First-principles data

With rev-vdW-DF2, we obtain for the reaction Al(N(CH3)2)(dmap)* → Al(N(CH3)2)* + dmap* on Al/Cu-terminated η2-CuAl(001) (axes b < c < a) (dmap: 1-dimethylamino-2-propoxide) an Al–N distance in the transition state, breaking bond of 3.94 Å, an absolute value of the transition-state imaginary frequency, frozen slab of 52 1/cm, a net charge on the adsorbate at the saddle point (Bader partitioning) of -1.19 e and a ZPE correction to the forward barrier of -0.10 eV.
Calculations on the reaction Al(N(CH3)2)I* → AlI* + N(CH3)2* on Al-terminated D023-ZrAl3(110) with rev-vdW-DF2 yield an Al–N distance in the transition state, breaking bond of 3.13 Å, an absolute value of the transition-state imaginary frequency, frozen slab of 123 1/cm, a net charge on the adsorbate at the saddle point (Bader partitioning) of -0.99 e and a ZPE correction to the forward barrier of -0.04 eV.
Calculations on the reaction AlH2(N(CH3)2)* → AlH2* + N(CH3)2* on Al-terminated NiAl(100) with rev-vdW-DF2 yield an Al–N distance in the transition state, breaking bond of 2.99 Å, an absolute value of the transition-state imaginary frequency, frozen slab of 142 1/cm, a net charge on the adsorbate at the saddle point (Bader partitioning) of -1.74 e and a ZPE correction to the forward barrier of -0.08 eV.